an O vacancy near the interface of amorphous Al2O3 on β-Ga2O3(-201), 5.0 Å into the amorphous Al2O3 from interface 1
functional: HISS
remark: one site in one model; a lower structure may be missing; the same calculation in HSE06 missed its lab check
ε(+2/0) − E_VBM(β-Ga2O3): 5.27 eV

V_O–2F complex near the a-SiO2/β-Ga2O3(-201) interface, 1.0 Å into the β-Ga2O3 from interface 1
functional: HISS
remark: one site in one model; the same calculation in HSE06 missed its lab check
ε(+1/0) − E_VBM(β-Ga2O3): 1.51 eV